At the DFT (r2SCAN) level, a Ga atom (bonded to 4 O; 3.53 Å from the defect) at interstitial H (charge -1; as a hydroxyl; nearest metals Ga at 2.3 Å, Zn at 2.5 Å, Zn at 2.8 Å, Zn at 2.9 Å and Zn at 3.0 Å) in a-Ga-Zn-O (cation ratio Ga:Zn = 1:1) (remark: not checked against measurements; a learned potential made the glass; metals trap two of the electrons, and in HSE06 such forms are almost never as stable as charge +1; includes a lasting rearrangement of the glass; without the cell's charged background, about 0.2 eV higher per unit of positive charge; with the core hole its sign may differ) shows an initial-state Ga 1s binding-energy shift (relative to its element's mean in the defect-free film) of 0.07 eV and an initial-state Ga 1s binding-energy shift (relative to the same atom without the defect) of 0.16 eV.

At the r2SCAN with HSE06 band edges level, the O interstitial in beta-SiC (remark: a further charge may be stable; a lower state may be missing) shows an only stable charge of 0.00 e.

According to optB88-vdW//rev-vdW-DF2, the surface reaction NH₃(ads) + F(ads) → NH₂(ads) + HF(ads) on Al/Ir-terminated IrAl(110) (remark: the same calculation in rev-vdW-DF2 missed its lab check; a lower minimum lies just before the saddle) has an activation barrier from the separately adsorbed reactants of 1.14 eV.

At the r2SCAN+rVV10 level, a polar Pca2_1 Hf₀.₅Zr₀.₅O₂(001) slab between the Ti faces of two TiN(111) electrodes shorted together (8 cation planes thick, ordered alloy, rock-salt TiN strained to fit the film, abrupt single-domain model, polarization counted from cubic fluorite, with 1/6 O removed for each outermost cation at its top interface, polarized toward the top interface, planes counted from the interface that the polarization points away from) (remark: not checked against measurements) shows a density of states at the Fermi level in cation plane 7 of 0.11 per eV per cation and a density of states at the Fermi level in cation plane 8 of 0.38 per eV per cation.

At the DFT (r2SCAN) level, an In atom (bonded to 5 O; 3.85 Å from the defect) at an O vacancy holding two H (charge +2; as one H on metal and a hydroxyl; the missing O was bonded to 4 In; nearest metals In at 2.0 Å, In at 2.3 Å, In at 2.4 Å, In at 3.0 Å and In at 3.7 Å) in amorphous In₂O₃ (remark: such values missed their lab check, which had only other elements; a learned potential made the glass) shows a quadrupole coupling C_Q of ¹¹⁵In of -222 MHz and a field-gradient asymmetry η of 0.62.

According to hybrid DFT (HSE06), a defect pair of a C atom occupying an O lattice site and a missing O atom in monoclinic HfO₂ in P2₁/c (ground-state configuration in each charge state) (remark: the supercell may bias an open shell's anisotropy; its two charges lie on unlike sites or axes; not checked against measurements) has a transition level above the valence band top at a hydrostatic volume change of -1.5% (-1/-2) of 4.862 eV, a transition level above the valence band top at a hydrostatic volume change of +1.5% (-1/-2) of 4.807 eV, a transition level above the valence band top at -2% biaxial strain in the (001) plane (-1/-2) of 4.954 eV, a transition level above the valence band top at +2% biaxial strain in the (001) plane (-1/-2) of 4.754 eV, a transition level above the valence band top at -1% strain under uniaxial stress along [100] (-1/-2) of 4.892 eV and a transition level above the valence band top at +1% strain under uniaxial stress along [100] (-1/-2) of 4.772 eV.

According to DFT (r2SCAN), an O atom (bonded to 4 Zn; 3.51 Å from the defect) at an O vacancy (charge 0; the missing O was bonded to 4 Zn; nearest metals Zn at 1.7 Å, Zn at 1.9 Å, Zn at 2.1 Å, Zn at 2.8 Å and Zn at 2.9 Å) in amorphous In-Zn oxide (In:Zn = 1:5) (remark: not checked against measurements; a learned potential made the glass; it may ionize in a larger cell; with the core hole its sign may differ) has an initial-state O 1s binding-energy shift (relative to its element's mean in the defect-free film) of -0.13 eV and an initial-state O 1s binding-energy shift (relative to the same atom without the defect) of -0.20 eV.

According to hybrid DFT (HSE06), the Nb interstitial in Si (charge +1, spin 1, about C3v symmetry, nucleus: Nb with 10 Si at 2.44 to 2.81 Å, part of the defect and with the most spin) (remark: transition-metal guests' couplings missed their lab check; sensitive to the k-mesh; much of the isotropic part may be the PAW potential's error; the PAW potential put a test molecule's isotropic part far off; the orbital term is left out, and may be large) has a principal ⁹³Nb hyperfine value (smallest in size) of -53.5 MHz, a principal ⁹³Nb hyperfine value (middle in size) of -53.5 MHz, a principal ⁹³Nb hyperfine value (largest in size) of -109 MHz and a core-polarization part of the isotropic ⁹³Nb hyperfine coupling of -18.6 MHz.

At the r2SCAN+rVV10 level, the ligand transfer F* + Al(CH3)3 → CH3* + AlF(CH3)2, which hands CH3 to a top Al atom (originally bonded to 3 O and 3 F) on F-terminated α-Al₂O₃(0001) (15.3 F/nm²) (A = 1.37 nm² per surface cell) (remark: not checked against measurements; a surface atom is also pulled from its site) shows a reaction energy (from the separated reactants to the adsorbed products, before desorption) of 0.35 eV.

At the ωB97M-V//ωB97X-D3(BJ) level, the gas-phase dissociative electron attachment e⁻ + CuH(acac) → CuH + acac⁻ (acac: acetylacetonato) (remark: not checked against measurements) shows a thermochemical threshold energy at 0 K of -0.20 eV.

According to DFT (PBEsol), Sr-substituted polar orthorhombic Hf₀.₅Zr₀.₅O₂ with Sr on 3.12% of cation sites and 1.56% of the O sites vacant to compensate it ((001) film, εxx = εyy = -2%, single SQS cell (Zr₁₆Hf₁₅SrO₆₃)) (remark: not checked against measurements) has a lattice constant a of 5.148 Å, a lattice constant b of 4.939 Å and a lattice constant c of 5.151 Å.

At the DFT (r2SCAN) level, a defect pair of a Mn atom occupying a Ga lattice site and the H interstitial in GaN (charge +1, Cs symmetry, local vibrational mode: the highest of 4, mainly a stretch of N-H) shows a harmonic wavenumber of 3413 cm-1, a harmonic wavenumber (D in place of the defect's H) of 2485 cm-1 and a harmonic wavenumber (¹⁵N in place of ¹⁴N at an N 1.02 Å from the defect's H) of 3407 cm-1.

At the a collision-limit estimate on r2SCAN-D4//PBE0-D3(BJ) level, the gas-phase reaction Fe(triaz)2 → Fe(triaz) + triaz (triaz: 1,3-diisopropyltriazenido) (remark: not checked against measurements; a ground state's spin is unsure) shows a log10 of an upper bound on the high-pressure rate constant in s⁻¹ (200 °C) of -22.5, a log10 of an upper bound on the high-pressure rate constant in s⁻¹ (300 °C) of -15.0 and a log10 of an upper bound on the high-pressure rate constant in s⁻¹ (400 °C) of -9.8.

According to PBEsol (partly with r2SCAN force constants) + T-matrix and Boltzmann transport, a Bi atom occupying an In lattice site in InP (1e20 neutral defects per cm³ at 300 K, in the relaxation time approximation) (remark: the same calculation in r2SCAN missed its lab check; from a small supercell, whose images affect the defect strongly) has a phonon frequency (below which 50% of the heat is carried) of 1.0 THz and a phonon mean free path (below which 50% of the heat is carried) of 150 nm.

At the r2SCAN+rVV10 level, Mo(C6H6)2 adsorbed on Cu₂O(100) with 5.6 bridging OH/nm² (model of native copper oxide) (slab cell with a surface area of 1.43 nm²) (remark: not checked against measurements; a structure isn't fully relaxed) shows a molecular adsorption energy (negative if bound) of -0.98 eV.

According to hybrid DFT (HSE06), a defect pair of a Cl atom occupying an O lattice site and a missing O atom in monoclinic ZrO₂ (charge -2, spin 1/2, on the O site with 4 Zr at a mean 2.21 Å and the O site with 3 Zr at a mean 2.09 Å, about C1 symmetry, nucleus: O with 4 Zr at 2.14 to 2.30 Å, 2.3 Å from the atom with the most spin) (remark: the sign means little, as η is near 1) has a quadrupole coupling eQVzz/h of ¹⁷O of 0.53 MHz and a field-gradient asymmetry η of 0.95.

According to ωB97X-D3(BJ), the gas-phase ligand-exchange reaction SiH₃N(CH₃)₂ + AlI₃ → SiH₂IN(CH₃)₂ + AlHI₂ has a Si-H distance (reacting bond in the first reactant) of 1.49 Å, a Si-H Mayer bond order (reacting bond in the first reactant) of 0.95, a Hirshfeld charge on the Si in the first reactant of 0.34 e, a Al-I distance (reacting bond in the second reactant) of 2.43 Å, a Al-I Mayer bond order (reacting bond in the second reactant) of 1.29 and a Hirshfeld charge on the Al in the second reactant of 0.35 e.

According to PBEsol ΔSCF on r2SCAN+rVV10 geometries, a surface Rh atom (bonded to 9 Rh, and to Mo of the adsorbate; 0.1 Å above the adsorbate-free surface's top heavy atom) beside intact adsorbed MoF6 on bare Rh(111) (coverage 1.01 per nm²) (remark: its lab check passed, but had no case like this) has a core-level Rh 3d5/2 binding energy (from the Fermi level, calibrated to one measured line) of 307.32 eV and a core-level Rh 3d5/2 binding-energy shift (relative to the substrate's own line) of 0.10 eV.

At the DFT (PBEsol) level, a surface Zr vacancy on L1_2-Zr₃Al(100) with Al/Zr termination (top atoms rearranged into the most stable geometry found in the bulk-terminated surface cell) (remark: not checked against measurements) shows an effective formation energy (against the bulk, stoichiometric crystal at 300 °C) of 1.46 eV.

At the DFT (r2SCAN) level, a Zn atom (bonded to 3 O; to 4 O without the defect; 2.54 Å from the defect) at an O vacancy holding one H (charge -1; as H on metal; the missing O was bonded to 1 Ga and 2 Zn; nearest metals Ga at 1.9 Å, Zn at 2.0 Å, Zn at 2.5 Å, Zn at 3.5 Å and Zn at 3.6 Å) in amorphous In-Ga-Zn-O (In:Ga:Zn = 1:1:4) (remark: not checked against measurements; a learned potential made the glass; metals trap two of the electrons, and in HSE06 such forms are almost never as stable as charge +1; includes a lasting rearrangement of the glass; without the cell's charged background, about 0.2 eV higher per unit of positive charge; with the core hole its sign may differ) shows an initial-state Zn 1s binding-energy shift (relative to its element's mean in the defect-free film) of 0.67 eV and an initial-state Zn 1s binding-energy shift (relative to the same atom without the defect) of 1.10 eV.

At the scalar-relativistic CCSD(T) level, a free pair of neutral gallium and hafnium atoms (lowest electronic state found, relative to the separated-atom limit) (remark: not checked against measurements; lacks spin-orbit coupling, which matters here) shows an interaction energy (1 Å apart) of 166.8 eV, an interaction energy (1.1 Å apart) of 106.0 eV, an interaction energy (1.2 Å apart) of 68.15 eV, an interaction energy (1.3 Å apart) of 44.05 eV, an interaction energy (1.4 Å apart) of 28.69 eV and an interaction energy (1.5 Å apart) of 18.74 eV.

According to r2SCAN-D4//ωB97X-D3(BJ), the entrance-channel complex for gas-phase formation of CH₃Si(CH₃)₂SiH₃ from SiH(CH₃)₃ and SiH₂ by insertion (total electron spin 0) (remark: not checked against measurements) has an enthalpy at 298 K relative to the separated reactants of -88.2 kJ/mol.

At the DFT (r2SCAN) level, substitutional N on the O site in amorphous Ga-Zn-O (Ga:Zn = 1:5) (O site, first coordination shell in the undefected structure: 2 Ga (1.82, 1.84 Å) + 1 Zn (1.98 Å)) (remark: a learned potential made the glass; not checked against measurements, and a related check on crystals missed; a single hole may be bound too weakly; one site in one model; the holes would rather be in the valence band) shows an effective correlation energy U of 1.31 eV.

At the HSE06-D3(BJ)//r2SCAN+rVV10 level, the etch step (*O)3Hf(OH) + HF(g) → (*O)3HfF + H2O(g) (HF replacing OH; Hf in place of the reacting Si atom) on hydroxylated (101) face of α-cristobalite (SiO₂) bearing 4.9 Q³ silanols per nm² (1.63 nm² slab model) (remark: r2SCAN+rVV10 missed its lab check on barriers; a barrierless path may exist; a higher saddle may lie on the way; the saddle covers only a later part of the step; the saddle covers only part of the step) shows a reverse barrier (from the adsorbed products) of 0.07 eV.

At the optB88-vdW//r2SCAN+rVV10 level, the reaction Ru(dmbd)(CO)3 → Ru(dmbd)(CO)2* + CO* (Ru(dmbd)(CO)3 = tricarbonyl(2,3-dimethylbutadiene)ruthenium) at a full inhibitor layer of ethanol (bound by EtOH → C2H5O* + ½ H2; 4.7 per nm²), less one molecule per cell, on bare Cu(111) (1.48 nm² cell) (remark: not checked against measurements; an unconfirmed saddle; the inhibitors move aside, over an unknown barrier; the top may be a constrained point on the way into the layer) shows a transition-state energy (relative to the separated reactants) of 0.20 eV and an activation barrier (from the adsorbed state) of 1.03 eV.

According to ωB97M-V/C-PCM//B3LYP-D4, the aqueous reaction Si(OH)(NH2)2(N(SiH3)2) + H3PO4 → Si(OH)(NH2)2(OP(O)(OH)2) + SiH3(NHSiH3) (undissociated molecules at 1 mol/L in pure water, no explicit solvent) (remark: checked against only a few measurements) has a Gibbs energy of reaction at 25 °C of -54.7 kJ/mol.

At the PBE0-D3(BJ)//ωB97X-D3(BJ) level, the gas-phase dissociative ionization e⁻ + C2F6 → C2F5⁺ + F + 2 e⁻ (parent molecule: hexafluoroethane) shows a thermochemical threshold energy at 0 K of 14.48 eV.

At the hybrid DFT (HSE06) level, an O vacancy holding one H in amorphous In-Ga-Zn oxide (In:Ga:Zn = 1:2:1) (mean over 3 sites with 1 In + 2 Ga + 1 Zn around the site) (remark: a learned potential made the glass; not checked against measurements; the RPA puts such levels lower in energy; some of its traps are shallow in r2SCAN, and may ionise in a larger cell) shows a transition level below conduction band (+1/-1) of -0.69 eV and a transition level below conduction band (+1/-1, after any downhill hop at each charge) of -0.91 eV.

According to r2SCAN+rVV10 with HSE06 band edges, the As interstitial in 1T-HfS₂ in P3̄m1 (dopant-favourable growth limit, μ_As − μ_As(elemental) = 0 eV) (remark: a lower state may be missing; not checked against measurements) has a formation energy with Fermi level at valence band top (charge +1) of 1.47 eV and a formation energy with Fermi level at valence band top (charge -1) of 4.59 eV.

At the ωB97M-V/SMD//B3LYP-D4 level, the breaking of the Si-N bond by H₂PO₄⁻(aq) in SiN_x modeled as the cluster Si(NHSiH₃)₂F-NHSiH₃ (plus 3 explicit H2O, etchant conc. 1 M, proceeding associatively) (remark: this method missed its lab check) shows an electronic energy of the reactant complex relative to the separated reactants of -34.1 kJ/mol, an electronic energy of the first transition state relative to the separated reactants (Si-O forms) of -33.8 kJ/mol, an electronic energy of the first intermediate relative to the separated reactants (adduct) of -58.5 kJ/mol, an electronic energy of the second transition state relative to the separated reactants (H transfer) of -32.6 kJ/mol, an electronic energy of the second intermediate relative to the separated reactants (adduct) of -74.7 kJ/mol and an electronic energy of the third transition state relative to the separated reactants (Si-N breaks) of -55.7 kJ/mol.

At the r2SCAN-D4//ωB97X-D3(BJ) level, electron-impact ion-pair formation from gas-phase SnF₄(C₂H₄) producing SnF₄⁻ and C₂H₄⁺ (remark: not checked against measurements) shows a thermochemical threshold energy at 0 K of 8.04 eV.

According to r2SCAN+rVV10 with HSE06 band edges, C on Al's site in In3AlAs4 in P-43m (an ordered alloy, in the growth that favours it most, with chemical potentials relative to the elements of 0 eV for C and -1.22 eV for Al) (remark: not checked against measurements) has a formation energy with Fermi level at valence band top (charge +1) of 3.55 eV, a formation energy with Fermi level at valence band top (charge 0) of 4.52 eV, a formation energy with Fermi level at valence band top (charge -1) of 5.77 eV and a formation energy with Fermi level in mid gap of 4.07 eV.